Calculated properties

Within r2SCAN, Mg on B's site next to interstitial H in h-BN (P63/mmc) (at the measured lattice, charge 0, atom: N with 1 H at 1.02 Å, 2 B at 1.45 Å and 1 Mg at 2.10 Å, 1.0 Å from the defect) is found to have a ground-state Bader charge of N of -2.02 e and a N Bader charge variation ΔQ with respect to the perfect lattice of 0.20 e.
Within r2SCAN, a Ta atom (bonded to 5 N at 1.90 to 2.42 Å; 1.9 Å from the defect's centre; in the electrode's outer plane) at an O vacancy (2.0 Å into the amorphous HfO2 from the electrode's outer plane) in a stack of TaN(001)/a-HfO2/TaN(001) MIM structure with 4.8 added oxygen atoms per nm² (remark: one small model of the interface; the stack has a lower, rebuilt form; includes a wider rearrangement of the stack; atoms move off their sites) is found to have a Bader charge on Ta in the ground state of 1.94 e.
Within r²SCAN with HSE06 band edges, interstitial Mg in Zn4SeS3 (P-43m) (an ordered alloy) (remark: a lower state may be missing; the guest may have taken a host atom's site; a further charge may be stable) is found to have a minimum stable charge state of 0.00 e.
Within ωB97X-D3(BJ), the gas-phase reaction MoCp2 + Si(OOH)(OSiH3)3 → MoH(OOSi(OSiH3)3)Cp2 (second reactant: a molecular model of a hydroperoxide; surface modeled: silica) is found to have a H···O separation in the product after cleavage of this bond of 2.29 Å, a H–O Mayer bond order in the product (broken bond) of 0.00, a new Mo–H bond length in the product of 1.66 Å, a Mayer bond order of the new Mo-H bond in the product of 0.84, a new Mo–O bond length in the product of 2.03 Å and a Mayer bond order of the new Mo-O bond in the product of 0.63.
Ag diffusion via vacancies in ZrC (Fm-3m) (C-site species + V_C pair, chemical-potential range cut off by elemental precipitation or spontaneous vacancies, stability against other compounds not imposed) was studied in RPBE on r²SCAN geometries (remark: the same calculation in r2SCAN missed its lab check; diffusion in real samples may be far faster), where its Ea for diffusion, equilibrium cv, Zr-rich equals 3.00 eV and its Ea for diffusion, equilibrium cv, C-rich equals 3.88 eV.
Within r²SCAN on PBEsol geometries, V_Ta at the ⟨100⟩ edge dislocation in Ta (Im-3m) (b = ⟨100⟩, line direction ⟨011⟩, slip plane (011), defect spacing of 9.3 Å along the line) (remark: this method missed its lab check) is found to have a binding energy to the dislocation (positive = attractive) of 2.67 eV.
Within LAK on r²SCAN geometries, an O atom (bonded to 1 In and 2 Ga at 1.89 to 2.10 Å) in amorphous 1:4:1 indium-gallium-zinc oxide (defect-free quenched configuration #4) (remark: such values missed their lab check; a learned potential made the glass) is found to have a ¹⁷O C_Q of 4.02 MHz.
Within rev-vdW-DF2, the reaction SiH4* + F* → SiH3* + HF* on Ir(211) precovered with 12.8 F per nm² (1.09 nm² cell) (remark: this method missed its lab check on clean surfaces' barriers; the layer rearranges into a higher form than its reference, and a lower one may exist; an adsorbed state may be short-lived; a pose with a barely broken bond is lower; the products may have a lower form, or attract) is found to have a reverse activation barrier from the separately adsorbed products of 1.70 eV.
Within DD-r²SCAN, the (P_In + Si_In) complex in cubic InP (F-43m) (most stable configuration of each charge state) is found to have an ε(2+/1+) − Ev of 0.53 eV, a pressure coefficient of the (+2/+1) charge transition level with respect to the valence band edge of -6 meV/GPa and a rate of change with pressure of EC − ET for the (+2/+1) level of 94 meV/GPa.
The band of the antisymmetric C-H stretch of CH3 bonded to N (2 modes per cell) at the reacting site after the step NMe2* → NMe* + CH3* (earlier: NMe2 is adsorbed alone) on uncovered (110) face of molybdenum (A_cell = 1.1 nm²) was studied in rev-vdW-DF2 (remark: the product may have lower forms), where its d_avg of the bonds involved in the stretching mode equals 1.105 Å.
A Ca_Cu center in CuAl2 (I4/mcm) was studied in optB86b-vdW on r²SCAN geometries (remark: not checked against measurements), where its solution energy of Ca relative to bulk Ca and bulk Cu equals 2.62 eV.
Within HSE06, Al on Hf's site in HfZrO4 (Pc) (net spin 1 μB at charge 0 and 0 μB at charge -1) (remark: the same atoms are lower as another defect; such values missed their lab check) is found to have an energy of the effective phonon mode at charge 0, 1D configuration coordinate for the 0/-1 transition of 30 meV, a structural relaxation energy of the q = -1 state from the atomic positions of the q = 0 state of 1.50 eV, a Huang–Rhys factor in charge state -1, starting from the geometry of charge state 0 of 39, an energy of the effective phonon mode at charge -1, 1D configuration coordinate for the 0/-1 transition of 35 meV and a full width at half maximum of the emission band at 0 K for electron capture at charge 0 of 0.58 eV.
H interstitial near SiO2 on polar-face 4H-SiC (SiO2/4H-SiC(000-1) C-face interface 2, 3.1 Å into the amorphous SiO2, neighbours 1 O at q = +1 and 1 O at q = -1) was studied in HISS (remark: one site in one model; shallow levels aren't counted; its rebonding leaves an atom further out short of a bond; the H stays a proton, with its electrons on the stack's own atoms), where its q(EF = E_VBM), 4H-SiC equals 1 e and its defect charge state with the Fermi level at the conduction band edge of 4H-SiC equals -1 e.
Within r2SCAN, interstitial H near the interface of nitrided SiO2 on Si0.75Ge0.25(110) strained to Si (d = 0.5 Å from interface 1 into a-SiO2, bonding: 1 N (q = +1), 1 Si (q = -1)) (remark: one site in one model; a metastable level in HSE06; the H stays a proton, with its electrons on the stack's own atoms; the same calculation in HSE06 missed its lab check) is found to have a (0/-1) charge transition level above the VBM of Si0.75Ge0.25 of 0.38 eV.
Within r²SCAN molecular dynamics, the recoil ejection of SiF(OH) from the surface of a-SiO2 with OH (reconstructed) + 0.7 HF nm⁻² (SiF(OH) with 2 Si-O bonds to the surface given 15.68 eV of translational energy straight out along the normal, its Si starting 2.58 Å under the highest atom, single run in a 1.45 nm² cell at 0 K) (remark: a learned potential made the glass) is found to have a potential energy gain after 154.25 fs of 11.46 eV and a potential energy gain after 191.75 fs of 11.86 eV.
Within LAK on r²SCAN geometries, an O atom (bonded to 1 Ga and 2 Zn; 1.95 Å from the defect) at interstitial H (charge +1; as a hydroxyl; nearest metals Zn at 2.4 Å, Zn at 2.5 Å, Ga at 2.6 Å, Zn at 2.7 Å and Ga at 3.0 Å) in amorphous Ga-Zn-O with Ga:Zn = 2:1 (remark: such values missed their lab check; a learned potential made the glass; includes a lasting rearrangement of the glass) is found to have a ¹⁷O C_Q of 3.49 MHz.
Within rev-vdW-DF2, adsorbed SiHI2 on Si-terminated Mo3Si(110) carrying 14.8 pre-adsorbed N per nm² (lateral cell area: 1.35 nm²) (remark: the surface itself rearranges; the layer rearranges into a lower form than its reference; the layer has a lower arrangement that the search missed; may include a further rebuilding of the surface) is found to have a Bader net charge Q_ads of -0.06 e, a work-function difference between the surface with and without the adsorbate of -0.06 eV and a highest harmonic wavenumber of the adsorbate of 2116 cm^-1.
H_i in a-In-Sn-Zn-O (In:Sn:Zn = 4:1:1) (charge state -1, OH group bound to Sn (2.09 Å) and In (2.27 Å) through O, H···O distance to the next O 2.06 Å) was studied in r2SCAN (remark: a learned potential made the glass; this method's wavenumbers just missed their lab check), where its calculated harmonic O-H stretch frequency equals 3494 cm^-1, its R_O-H equals 0.979 Å and its net Bader charge of H equals 0.61 e.
Within a mean-field microkinetic model on rev-vdW-DF2 (worse than guessing on published processes), thermal ALD of ZrAl3 on Al-terminated D023-ZrAl3(110) from Zr(N(CH3)2)3Cp, then Al(CH3)3, then H2 (doses: 10 Pa for 2 s then 100 Pa for 10 s then 100 Pa for 10 s, with 5 s purges) (remark: this model missed its lab check; the model has no sink for the precursor's carbon, so any that stays limits growth; no growth of ZrAl3, with solid ZrC favoured; that may be false, as this functional puts deposition too far uphill) is found to have a net growth per cycle (GPC) of Al at 200 °C of -0.018 atoms/nm², a net growth per cycle (GPC) of Zr at 200 °C of 0.00 atoms/nm², a net growth per cycle (GPC) of Al at 300 °C of 0.00 atoms/nm² and a net growth per cycle (GPC) of Zr at 300 °C of 0.00 atoms/nm².
The band of the C-O stretch of CO bonded to Ru (mixed with the C-O stretch of CO bonded to W; one mode per cell) at the reacting site after the step W(CO)6 → W(CO)5* + CO* on uncovered (0001) face of ruthenium (A_cell = 1.0 nm²) was studied in rev-vdW-DF2 (remark: such values missed their lab check in r2SCAN+rVV10; the product may have lower forms), where its ω_harm equals 1959 cm^-1.
Within r²SCAN ΔSCF on HSE06 geometries, an O atom (bonded to 2 Si at 1.62 to 1.64 Å with an angle of 154°; 1.9 Å from the defect's centre; 1.0 Å into the amorphous SiO2 from the interface) at a Si vacancy (charge 0; 0.9 Å into the Si from the interface) in a stack of SiO2 on Si(111) (remark: atoms' shifts narrowly missed their lab check; one small model of the interface) is found to have an O 1s binding energy shift relative to the average inside the defect-free amorphous SiO2 of -0.83 eV.
gaseous hfac (name: the neutral radical of the hexafluoroacetylacetonato ligand) was studied in G0W0@ωB97X-D3(BJ)//ωB97X-D3(BJ) (remark: not checked against measurements), where its EB of occupied level 1 (numbered from the HOMO, degenerate levels grouped) equals 11.6 eV, its EB of occupied level 2 (numbered from the HOMO, degenerate levels grouped) equals 11.6 eV, its EB of occupied level 3 (numbered from the HOMO, degenerate levels grouped) equals 12.1 eV, its EB of occupied level 4 (numbered from the HOMO, degenerate levels grouped) equals 12.4 eV, its EB of occupied level 5 (numbered from the HOMO, degenerate levels grouped) equals 14.7 eV and its EB of occupied level 6 (numbered from the HOMO, degenerate levels grouped) equals 15.4 eV.
Within LAK with a full core hole on r²SCAN geometries, an O atom (neighbours Ga at 1.80 Å (which has 4 O), Ga at 1.87 Å (5 O), Ga at 1.88 Å (5 O)) in amorphous Ga-Zn-O with Ga:Zn = 1:1 (pristine, quenched model 2, 1 eV broadening, energies calibrated against the measured ZnO peak) (remark: not checked against measurements; a learned potential made the glass) is found to have an O K-edge absorption cross section at the 1st of 3 peaks of 1.01 Mb, a maximum cross-section σ_max of O K-edge absorption peak 2 of 3 of 0.98 Mb and a σ_abs at the 3rd of 3 O K-edge peaks of 0.73 Mb.
the reactant complex of the gas-phase ligand exchange MoH2Cp2 + Al(N(CH3)2)3 → MoH(N(CH3)2)Cp2 + AlH(N(CH3)2)2 (spin multiplicity 1) was studied in PBE0-D3(BJ)//ωB97X-D3(BJ) (remark: not checked against measurements), where its ΔH(298 K) relative to separated reactants equals -60.8 kJ mol⁻¹.
An O atom (bonded to 4 Zn; 3.57 Å from the defect) at an O vacancy holding one H (charge +1; as H on metal; the missing O was bonded to 1 Ga and 3 Zn; nearest metals Ga at 1.8 Å, Zn at 2.0 Å, Zn at 2.5 Å, Zn at 2.7 Å and Ga at 3.2 Å) in amorphous Ga-Zn-O with Ga:Zn = 1:5 was studied in r2SCAN (remark: such values missed their lab check; a learned potential made the glass), where its ¹⁷O C_Q equals 2.27 MHz and its asymmetry parameter η of the electric field gradient tensor equals 0.24.
The (Ge_In + Zn_In) complex in bixbyite In2O3 (Ia-3) (charge +1, spin 1/2, on the In site with 6 O at a mean 2.18 Å and the In site with 6 O at a mean 2.19 Å, about C1 symmetry, nucleus: In with 6 O at 2.14 to 2.26 Å, 4.71 Å from the atom with the most spin) was studied in PBEsol on HSE06 geometries (remark: a lower, rearranged state exists; the isotropic part lacks core polarization), where its A_iso(¹¹⁵In) equals -82.4 MHz and its ¹¹⁵In anisotropic HF coupling A_aniso (A∥ = A_iso + 2A_aniso) equals 3.05 MHz.
Rh on Ga's site in wurtzite GaN (P63mc) (charge +2, atom: N with 1 Rh at 1.92 Å and 3 Ga at 2.02 Å, 1.9 Å from the defect) was studied in r²SCAN ΔSCF (remark: such values missed their lab check; less sure, as charge may have moved towards the hole), where its N 1s core-level binding energy shift from the defect-free crystal equals 1.57 eV and its final-state contribution to the N 1s core-level shift relative to the perfect crystal equals -0.58 eV.
I adatom on Si-terminated IrSi(011) (b < a < c setting) with 8.9 I nm⁻² preadsorbed (lateral cell area: 1.57 nm²) was studied in rev-vdW-DF2 (remark: this method missed its lab check on clean surfaces; the layer rearranges into a higher form than its reference, and a lower one may exist), where its adsorption energy E_ads (negative = bound) equals -1.07 eV and its change in E_ads with respect to the pristine surface (positive = less strongly bound) equals 1.48 eV.
Within HSE06 (relaxed in HSE06), interstitial hydrogen in amorphous indium tungsten oxide (In:W = 14:1) (remark: a learned potential made the glass; probably too shallow; leaves out levels buried in the valence band) is found to have a scatter (standard deviation) over sites of the occupied Kohn-Sham level of H, q = -1 of 0.17 eV.
A Ni_C center in V2AlC (P6_3/mmc) was studied in optB86b-vdW on r²SCAN geometries (remark: not checked against measurements), where its defect formation energy of dissolved Ni, carbon chemical potential from diamond, Ni from its bulk equals 4.63 eV.
gaseous SiMe2(OiPr) (name: isopropoxodimethylsilicon) was studied in binary-encounter-Bethe (BEB) theory on G0W0 levels//ωB97X-D3(BJ) (remark: not checked against measurements), where its total EI cross section (50 eV) equals 19.4 Å², its total EI cross section (70 eV) equals 20.4 Å², its total EI cross section (100 eV) equals 19.8 Å², its total EI cross section (200 eV) equals 15.5 Å², its total EI cross section (500 eV) equals 9.03 Å² and its total EI cross section (1000 eV) equals 5.45 Å².
the reaction HfH(NH2)CpCl2* → HfH(NH2)CpCl* + Cl* on Hf/N-terminated HfN(100) was studied in rev-vdW-DF2, where its transition-state Hf–Cl bond length for the bond being broken equals 3.30 Å, its TS imaginary mode frequency with a frozen slab (absolute value) equals 65 cm^-1, its net adsorbate charge at the transition state from Bader analysis equals -1.11 e and its zero-point energy contribution to the forward activation barrier equals -0.01 eV.